Calculated properties

Within r2SCAN, PtCo3Al4 intermetallic in P4/mmm (under uniaxial strain of +1.5% in the [110] direction) is found to have a density of states within about 0.2 eV of the Fermi level of 0.323 states/eV per atom, an energy relative to the unstrained cell of 2.340 meV/atom and a uniaxial stress, positive in tension of 4.066 GPa. the lutetium cobalt nickel arsenide LuCoNiAs2 in P4/nmm (in the unit cell of LaCoNiAs2) was studied in SOGGA, where its density of states within about 0.2 eV of the Fermi level equals 0.587 states/eV per atom. TlGaSTe in P3m1 (+2% equibiaxial strain in (0001)) was studied in LDA, where its density of states within about 0.2 eV of the Fermi level equals 0.093 states/eV per atom. the copper tin telluride Cu2SnTe3 in Imm2 (at 1 gigapascals) was studied in r2SCAN, where its density of states within about 0.2 eV of the Fermi level equals 0.086 states/eV per atom. Within LDA, Ca2Ni2O5 in P4/mmm (+2.4% biaxial strain in the (110) plane) is found to have a density of states within about 0.2 eV of the Fermi level of 0.716 states/eV per atom. AgCu3 intermetallic in C2/m ((001) biaxial strain, ε∥ = +2.4%, ε⊥ = 0) was studied in LDA, where its density of states within about 0.2 eV of the Fermi level equals 0.312 states/eV per atom, its mean Fermi velocity equals 9.894 10⁵ m/s, its energy relative to the unstrained cell equals 16.13 meV/atom and its mean in-plane stress, positive in tension equals 8.157 GPa. Within PBEsol, the barium tungsten indium oxide Ba2WInO6 in Fm-3m (in the unit cell of Ba2WAlO6) is found to have a density of states within about 0.2 eV of the Fermi level of 0.690 states/eV per atom, a shear modulus (Hill average) of 108.3 GPa, a Young's modulus (Hill average) of 288.2 GPa, an elastic constant C11 of 492.4 GPa, an elastic constant C12 of 177.8 GPa and an elastic constant C44 of 84.09 GPa. the lanthanum gallium antimonide LaGa2Sb in P4/mmm was studied in r2SCAN, where its density of states within about 0.2 eV of the Fermi level equals 0.394 states/eV per atom. Within PBEsol, Sr4Zn intermetallic in I4/mmm ((100) biaxial strain, ε∥ = +2.4%, ε⊥ = 0) is found to have a density of states within about 0.2 eV of the Fermi level of 0.998 states/eV per atom, an energy relative to the unstrained cell of 6.631 meV/atom and a mean in-plane stress, positive in tension of 0.990 GPa. Within BEEF-vdW, Sr2Mn4Si3Ge in Amm2 (at 2 gigapascals) is found to have a density of states within about 0.2 eV of the Fermi level of 0.564 states/eV per atom, a spin polarisation near the Fermi level of -30.67 % and a largest spin moment on one atom of 2.073 μB. the scandium rhodium gold boride Sc2Rh4Au2B in I4/mmm was studied in PBEsol, where its density of states within about 0.2 eV of the Fermi level equals 0.471 states/eV per atom, its shear modulus (Hill average) equals 74.66 GPa, its Young's modulus (Hill average) equals 198.9 GPa, its elastic constant C11 equals 333.9 GPa, its elastic constant C12 equals 104.1 GPa and its elastic constant C13 equals 151.8 GPa. Within PBEsol, Ag2CuAl5 in Cmmm (-2.25% biaxial strain in the (010) plane) is found to have a density of states within about 0.2 eV of the Fermi level of 0.339 states/eV per atom, an energy relative to the unstrained cell of 11.40 meV/atom and a mean in-plane stress, positive in tension of -5.252 GPa.